Calculated properties

optB86b-vdW on r²SCAN geometries gives Au on W's site in W2C (space group P-31m) (remark: not checked against measurements) a solution energy of Au relative to bulk Au and bulk W of 2.64 eV.

HSE06 on r²SCAN geometries predicts that an O atom (bonded to 1 Ga and 3 Zn at 1.81 to 2.17 Å) in non-crystalline In–Ga–Zn oxide with [In]:[Ga]:[Zn] = 1:3:2 (defect-free, quenched sample 8) (remark: such values missed their lab check; a learned potential made the glass) has a ¹⁷O QCC (C_Q) of 3.78 MHz.

r²SCAN predicts that the 12 In atoms in amorphous indium zinc oxide with an atomic In:Zn ratio of 1:5 (defect-free, quenched sample 5) (remark: not checked against measurements; a learned potential made the glass) has an atom-to-atom spread (1σ) of the initial-state In 1s shift of 0.29 eV, a min. In 1s ΔE_B (initial state, vs. mean) of -0.53 eV and a max. initial-state In 1s BE shift (vs. the mean of these In atoms) of 0.50 eV.

r²SCAN-D4//ωB97X-D3(BJ) predicts that an intermediate of the gas-phase ligand exchange MgCp2 + AlCl3 → MgCpCl + AlCpCl2 (singlet, with both the old and the new bonds) (remark: not checked against measurements) has a relative enthalpy at 298 K (vs. separated reactants) of -116.8 kJ mol⁻¹.

PBEsol ΔSCF on r²SCAN+rVV10 geometries predicts that an O atom (in CHO2; bonded to C, and to Y of the surface) of reacted HCOOH (split into CHO2 (on Y) and H (on O)) on Y2O3(111) (bixbyite, clean surface) (coverage 0.52 per nm²) (remark: not checked against measurements; other products may be lower; less sure, as electrons probably drifted into a level that the hole pulls down) has an O 1s BE shift (reference: O attached to C in HCOOH vapor) of -1.84 eV.

PBEsol ΔSCF on r²SCAN+rVV10 geometries predicts that an N atom (in C4H13N2Si; bonded to 2 C and Si) of the adsorbed product of the step O-H* + SiH(NMe2)3 → O-SiH(NMe2)2* + HNMe2 on (001)-oriented anatase TiO2 after surface hydroxylation (4.7 × 10¹⁴ terminal OH groups/cm²) (coverage 0.78 per nm²) (remark: not checked against measurements; the real surface's full reconstruction is left out; the product may have lower forms) has a ΔBE(N 1s) vs. N bonded to 2 C and Si in SiH(NMe2)3(g) of 0.12 eV.

r²SCAN predicts that an O atom (bonded to 1 In and 2 Ga; 3.04 Å from the defect) at interstitial H (charge +1; as a hydroxyl; nearest metals Ga at 2.4 Å, Ga at 2.6 Å, Ga at 2.9 Å, Ga at 2.9 Å and In at 3.1 Å) in amorphous indium gallium oxide with an atomic In:Ga ratio of 1:5 (remark: not checked against measurements; a learned potential made the glass; includes a lasting rearrangement of the glass; without the cell's charged background, about 0.2 eV higher per unit of positive charge; with the core hole its sign may differ) has an initial-state O 1s binding energy relative to the average for oxygen in the defect-free film of -0.23 eV and an initial-state ΔBE(O 1s) vs. the same atom without the defect of 0.01 eV.

PBEsol on HSE06 geometries predicts that N substituting for O neighboring Ga substituting for In in c-In2O3 (charge 0, spin 1/2, on the In site with 6 O at a mean 2.19 Å, about C1 symmetry, nucleus: In with 5 O at 2.10 to 2.22 Å and 1 N at 2.49 Å, 2.49 Å from the atom with the most spin) (remark: the isotropic part lacks core polarization) has a ¹¹⁵In isotropic hyperfine constant of -148 MHz and a b(¹¹⁵In) (A∥ = a + 2b) of 11.4 MHz.

r²SCAN ΔSCF on r²SCAN+rVV10 geometries predicts that a C atom (bonded to 3 H and C) of intact adsorbed EtOH on a-HfO2 with F coverage of 6.7 nm⁻² (coverage 0.84 per nm²) (remark: its lab check passed, but had no case like this; one small patch, and a learned potential made the glass; the surface is metastable, as it has a lower form; a bond of the surface opens) has a C 1s core-level binding energy (CLBE, from the surface's pre-adsorption vacuum level, aligned to one measured peak) of 290.84 eV.

r²SCAN-D4/SMD//B3LYP-D4 gives the aqueous cleavage of the Si-As bond of SiH2(OH)-AsH2 (a cluster model of arsenic-doped silicon) by HF with H3O⁺ (3 further explicit waters, etchant at 1 mol/L, its parts already together, associative path) (remark: this method missed its lab check) a Gibbs energy change ΔG for forming the prereaction complex from the separated reactants at 25 °C of 22.4 kJ mol⁻¹, a Gibbs free energy of the first transition state (Si-F bond formation and 3 H transfers) relative to the separated reactants at 25 °C of 52.6 kJ mol⁻¹, a ΔG for forming the first intermediate, an adduct, from the separate reactants at 25 °C of 22.7 kJ mol⁻¹, a Gibbs free energy change from the isolated reactants to the second transition state (hydrogen transfer) at 25 °C of 50.7 kJ mol⁻¹, a ΔG(IM2) relative to isolated reactants (adduct, T = 25 °C) of 26.9 kJ mol⁻¹ and a ΔG(separated reactants → adduct IM3) at 25 °C of 33.1 kJ mol⁻¹.

r²SCAN gives P substituting for C neighboring Cl substituting for C in 4H-CSi (in its lowest form at each charge) (remark: not checked against measurements) a relaxation volume for q = -1, E_F at the VBM of 27.2 Å³, a trace of the relaxation volume tensor for q = -1, E_F at the CBM of 26.9 Å³, a formation energy shift per percent of tensile biaxial (001) strain, q = -1, at E_F = E_V of -681 meV/%, a rate of change of the formation energy with uniaxial-stress tensile strain along [100], q = -1, Fermi energy at the valence band edge, lowest value over orientations of -287 meV/% and a maximum strain derivative of the defect formation energy over orientations, uniaxial tension along [100], charge state -1, Fermi level at the VBM of -243 meV/%.

r²SCAN+rVV10//rev-vdW-DF2 predicts that the elementary step H2* → 2H* on Ir(211) in the presence of 2.2 acac* per nm² (1.82 nm² cell, acac: acetylacetonate) (remark: not checked against measurements; it may split as it lands) has a reaction energy for separately adsorbed reactants and products of -1.16 eV.

r²SCAN+rVV10 gives a loss peak (mostly the O-H stretch of weakly hydrogen-bonded OH bonded to Si; the higher in wavenumber of 2 such) in the infrared difference spectrum (after less before, reacting groups only, field normal to the surface, 20 cm-1 line width) of the step O-H* + GaMe3 → O-GaMe2* + CH4 on SiO2(101) (α-cristobalite, 4.9 single silanols/nm²) (1.6 nm² cell) (remark: such values missed their lab check in r2SCAN+rVV10; the product may have lower forms) a ν̃_harm of 3773 cm⁻¹.

HSE06 gives monoclinic HfO2 (P21/c) alloyed with Si and Ti at 6.25% and 6.25% of the metal sites, respectively (stress-free, one quasi-random Hf28Si2Ti2O64 cell) (remark: not checked against measurements; the monoclinic phase is strongly distorted; a more distorted form of the stress-free monoclinic phase is lower) a calculated band gap (counting any defect levels) of 4.71 eV.

r²SCAN predicts that a Zn atom (bonded to 4 O; 3.73 Å from the defect) at an O vacancy (charge 0; the missing O was bonded to 2 In and 2 Zn; nearest metals In at 1.8 Å, In at 1.9 Å, Zn at 2.0 Å, Zn at 2.6 Å and Ga at 3.7 Å) in non-crystalline In–Ga–Zn oxide with [In]:[Ga]:[Zn] = 5:1:6 (remark: such values missed their lab check; a learned potential made the glass) has a ⁶⁷Zn quadrupole coupling C_Q (eQV_zz/h) of 18.1 MHz and an EFG tensor asymmetry of 0.60.

HSE06 on r²SCAN geometries gives an In atom (bonded to 6 O at 2.12 to 2.27 Å) in non-crystalline In–Ga–Zn oxide with [In]:[Ga]:[Zn] = 10:1:1 (defect-free, quenched sample 7) (remark: such values missed their lab check, which had only other elements; a learned potential made the glass) an indium-115 quadrupolar coupling C_Q of -177 MHz.